First-principles data

Within r²SCAN, PdLi3 (space group Fm-3m, no. 225) is found to have an imaginary part of the interband dielectric function at 0.5 eV of 38, an imaginary part of the interband dielectric function at 0.75 eV of 30, an imaginary part of the interband dielectric function at 1 eV of 25, an imaginary part of the interband dielectric function at 1.25 eV of 15, an imaginary part of the interband dielectric function at 1.5 eV of 11 and an imaginary part of the interband dielectric function at 2 eV of 8.1.
In8AuLa2 (space group P4/mmm, no. 123) was studied in r²SCAN, where its imaginary part of the interband dielectric function at 0.5 eV equals 110, its imaginary part of the interband dielectric function at 0.75 eV equals 57, its imaginary part of the interband dielectric function at 1 eV equals 41, its imaginary part of the interband dielectric function at 1.25 eV equals 35, its imaginary part of the interband dielectric function at 1.5 eV equals 32 and its imaginary part of the interband dielectric function at 2 eV equals 23.
GaZr3 (space group Pm-3n, no. 223) was studied in r²SCAN, where its imaginary part of the interband dielectric function at 0.5 eV equals 113, its imaginary part of the interband dielectric function at 0.75 eV equals 78, its imaginary part of the interband dielectric function at 1 eV equals 45, its imaginary part of the interband dielectric function at 1.25 eV equals 44, its imaginary part of the interband dielectric function at 1.5 eV equals 31 and its imaginary part of the interband dielectric function at 2 eV equals 23.
Within r²SCAN, Ni4InSb (space group Cmcm) is found to have an imaginary part of the interband dielectric function at 3 eV of 10 and an imaginary part of the interband dielectric function at 5 eV of 9.3.
Pd8Ag2Al (space group C2/m) was studied in r²SCAN, where its imaginary part of the interband dielectric function at 0.5 eV equals 78, its imaginary part of the interband dielectric function at 0.75 eV equals 58, its imaginary part of the interband dielectric function at 1 eV equals 46, its imaginary part of the interband dielectric function at 1.25 eV equals 36, its imaginary part of the interband dielectric function at 1.5 eV equals 28 and its imaginary part of the interband dielectric function at 2 eV equals 19.
Sr2Pd4Ga3Sb (space group P-4m2) was studied in r²SCAN, where its imaginary part of the interband dielectric function at 0.5 eV equals 79, its imaginary part of the interband dielectric function at 0.75 eV equals 52, its imaginary part of the interband dielectric function at 1 eV equals 36, its imaginary part of the interband dielectric function at 1.25 eV equals 29, its imaginary part of the interband dielectric function at 1.5 eV equals 28 and its imaginary part of the interband dielectric function at 2 eV equals 11.
Within r²SCAN, Sr2Rh2Al (space group Immm) is found to have an imaginary part of the interband dielectric function at 3 eV of 10 and an imaginary part of the interband dielectric function at 5 eV of 4.1.
Bi2ZrF11 (space group Ibam) was studied in r²SCAN, where its imaginary part of the interband dielectric function at 3 eV equals 0.27 and its imaginary part of the interband dielectric function at 5 eV equals 0.91.